{"formula": "CO* decomposition to C* and O* over fluorine-covered Mo(110) (10.7 F adatoms per nm²)", "case": "surface cell area 1.12 nm²", "xc": "r2SCAN+rVV10//rev-vdW-DF2", "remark": "the same calculation in rev-vdW-DF2 missed its lab check on clean surfaces' barriers; the layer has a lower arrangement that the search missed", "reverse activation barrier from the separately adsorbed products [eV]": 3.11, "energy of the transition state less that on the clean surface, both relative to the gas [eV]": 0.62}
{"formula": "splitting of surface-bound SiH3Cl into surface-bound SiH3 and Cl on the Ni/Si-terminated (111) face of NiSi already carrying 8.6 CO adsorbates per square nanometer", "case": "surface cell area 1.16 nm²", "xc": "optB88-vdW//rev-vdW-DF2", "remark": "the same calculation in rev-vdW-DF2 missed its lab check on clean surfaces' barriers; the surface itself rearranges; the layer rearranges into a higher form than its reference, and a lower one may exist; the barrier may be too high, as the path starts above the reactants' lowest state", "reverse activation barrier from the separately adsorbed products [eV]": 2.40}
{"formula": "IrH(PF3)4* → Ir(PF3)4* + H* on Ir(111) precovered with 5.0 P/nm²", "case": "surface cell area 1.61 nm²", "xc": "RPBE//rev-vdW-DF2", "reverse activation barrier from the separately adsorbed products [eV]": 1.27, "energy of the transition state relative to the gas-phase reactant [eV]": 1.99}
{"formula": "the reaction CH4* → CH3* + H* on Ru/Si-terminated CsCl-type RuSi(110) precovered with 8.2 CH3 per nm²", "case": "0.97 nm² cell", "xc": "r2SCAN+rVV10//rev-vdW-DF2", "remark": "the same calculation in rev-vdW-DF2 missed its lab check on clean surfaces' barriers; the surface itself rearranges; the layer rearranges into a higher form than its reference, and a lower one may exist; the barrier may be too high, as the path starts above the reactants' lowest state", "reverse activation barrier from the separately adsorbed products [eV]": 0.30}
{"formula": "bond cleavage in AlH(CH3)2* yielding Al(CH3)2* and H* on the Al/Ir-terminated (110) facet of IrAl decorated with Ir adatoms at 15.6 nm⁻²", "case": "surface cell area 1.02 nm²", "xc": "optB88-vdW//rev-vdW-DF2", "remark": "the same calculation in rev-vdW-DF2 missed its lab check on clean surfaces' barriers; an adsorbed state may be short-lived", "reverse activation barrier from the separately adsorbed products [eV]": 0.54}
{"formula": "the reaction HCOOH* → HCO* + OH* on Ru(0001) precovered with 1.3 chd per nm²", "case": "1.59 nm² cell, chd: 1,3-cyclohexadiene", "xc": "r2SCAN+rVV10//rev-vdW-DF2", "remark": "the same calculation in rev-vdW-DF2 missed its lab check on clean surfaces' barriers; an adsorbed state may be short-lived; the search may have missed a lower arrangement of the layer", "reverse activation barrier from the separately adsorbed products [eV]": 0.86}
{"formula": "Cl loss from SiH3Cl* to give SiH3* and Cl* on the Si-terminated (112) facet of tetragonal-phase WSi2 already carrying 12.9 O adatoms per nm²", "case": "surface cell area 1.24 nm²", "xc": "r2SCAN+rVV10//rev-vdW-DF2", "remark": "the same calculation in rev-vdW-DF2 missed its lab check on clean surfaces' barriers; the surface itself rearranges; may include a further rebuilding of the surface", "reverse activation barrier from the separately adsorbed products [eV]": 2.08, "energy of the transition state relative to the gas-phase reactant [eV]": 1.12}
{"formula": "the reaction CH3CH2I* → CH3CHI* + H* on Rh(111) precovered with 3.0 CH2CHCH2 per nm²", "case": "1.01 nm² cell", "xc": "r2SCAN+rVV10//rev-vdW-DF2", "remark": "the same calculation in rev-vdW-DF2 missed its lab check on clean surfaces' barriers; the layer rearranges into a higher form than its reference, and a lower one may exist; an adsorbed state may be short-lived; the barrier may be too high, as the path starts above the reactants' lowest state; the slab's lower magnetic state isn't used", "reverse activation barrier from the separately adsorbed products [eV]": 0.84}
{"formula": "the reaction SiH3Cl* → SiH2Cl* + H* on Si-terminated PtSi(011) (axes b < a < c) precovered with 15.8 Si per nm²", "case": "1.58 nm² cell", "xc": "optB88-vdW//rev-vdW-DF2", "remark": "the same calculation in rev-vdW-DF2 missed its lab check on clean surfaces' barriers; the surface itself rearranges; the layer rearranges into a lower form than its reference; an adsorbed state may be short-lived; the search may have missed a lower arrangement of the layer", "reverse activation barrier from the separately adsorbed products [eV]": 2.04}
{"formula": "splitting of surface-bound CH3CHCH2 into surface-bound CH2CHCH2 and H on the Al/Co-terminated (110) face of CoAl already carrying 6.6 AlCl adsorbates per square nanometer", "case": "surface cell area 0.91 nm²", "xc": "RPBE//rev-vdW-DF2", "remark": "an adsorbed state may be short-lived; the layer rearranges into a higher form than its reference, and a lower one may exist", "reverse activation barrier from the separately adsorbed products [eV]": 1.04}
{"formula": "reaction Al(C2H5)* → Al* + C2H5* on Al-terminated Al3Ti(110) precovered with 10.7 C per nm²", "case": "surface cell area 1.4 nm²", "xc": "rev-vdW-DF2", "remark": "this method missed its lab check on clean surfaces' barriers; the surface itself rearranges; the layer rearranges into a lower form than its reference; the layer has a lower arrangement that the search missed; may include a further rebuilding of the surface", "reverse activation barrier from the separately adsorbed products [eV]": 0.91}
{"formula": "SiH2Cl2* → SiH2Cl* + Cl* step on Co/Si-terminated CoSi(100) carrying 3.2 preadsorbed N,N'-dimethylacetamidinate (Me-amd) ligands per nm²", "case": "1.56 nm² cell, Me-amd: N,N'-dimethylacetamidinate", "xc": "RPBE//rev-vdW-DF2", "remark": "the layer rearranges into a lower form than its reference; the layer has a lower arrangement that the search missed", "reverse activation barrier from the separately adsorbed products [eV]": 1.50}
{"formula": "SiH2I2* → SiH2I* + I* on Cl-precovered, Si-terminated NiSi2(111) (8.7 Cl/nm²)", "case": "surface cell area 1.15 nm²", "xc": "RPBE//rev-vdW-DF2", "remark": "the surface itself rearranges; the layer rearranges into a higher form than its reference, and a lower one may exist; an adsorbed state may be short-lived; the barrier may be too high, as the path starts above the reactants' lowest state", "reverse activation barrier from the separately adsorbed products [eV]": 0.97}
{"formula": "Si3H8* → SiH3SiH2SiH2* + H* step on Si-terminated CoSi2(111) at a CH2CHCH2 precoverage of 6.3 nm⁻²", "case": "surface cell area 1.12 nm²", "xc": "rev-vdW-DF2", "remark": "this method missed its lab check on clean surfaces' barriers; the surface itself rearranges; the layer rearranges into a higher form than its reference, and a lower one may exist; an adsorbed state may be short-lived; the barrier may be too high, as the path starts above the reactants' lowest state; the search may have missed a lower arrangement of the layer; a lower path may have been missed; only an estimate, as no saddle converged", "reverse activation barrier from the separately adsorbed products [eV]": 0.49}
{"formula": "N(CH3)2* → CH3NCH2* + H* on N-precovered, Si-terminated NbSi2(10-12) (5.9 N/nm²)", "case": "surface cell area 1.53 nm²", "xc": "RPBE//rev-vdW-DF2", "remark": "the surface itself rearranges; the layer rearranges into a lower form than its reference; the layer has a lower arrangement that the search missed; the barrier may be too low, as DFT didn't follow the whole path", "reverse activation barrier from the separately adsorbed products [eV]": 0.98}
{"formula": "Si2H6* dissociation to 2 SiH3* on the Si termination of Mo3Si(110), precovered with 7.4 Br per nm²", "case": "surface cell area 1.35 nm²", "xc": "RPBE//rev-vdW-DF2", "remark": "the layer rearranges into a higher form than its reference, and a lower one may exist; an adsorbed state may be short-lived; the saddle has no imaginary mode on a rigid slab; the saddle is mainly another motion than the bond's breaking", "reverse activation barrier from the separately adsorbed products [eV]": 2.51}